When the (100) surface of Mn2NiCu (space group I4/mmm) is calculated with DFT-r2SCAN, the surface energy per unit area is 1.90 J/m².

When the (201) surface of Mn2Pd6B (space group P4/mmm) is calculated with DFT-r2SCAN, the surface energy per unit area is 1.61 J/m².

When Os2TaAl (11-21) (space group P-3m1, no. 164) is calculated with DFT-r2SCAN, the surface energy per unit area is 3.16 J/m².

We ran DFT-r2SCAN on AlWO4 (100) (space group C2/m, no. 12) and found that its surface energy per unit area is 1.72 J/m².

When Y4CoPd3Sb4 (100) (space group P-43m, no. 215) is calculated with r²SCAN+rVV10, the surface energy per unit area is 1.28 J/m².

We ran r²SCAN+rVV10 on ErCoO3 (010) (space group Pnma, no. 62) (non-spin-polarized) and found that its surface energy per unit area is 2.20 J/m².

We ran DFT-r2SCAN on Fe9Rh4Pd3 (110) (space group Pm-3m, no. 221) and found that its surface energy per unit area is 1.88 J/m².

When Hg3P2I2 (02-27) (space group R-3m, no. 166) is calculated with r²SCAN+rVV10, the surface energy per unit area is 0.40 J/m².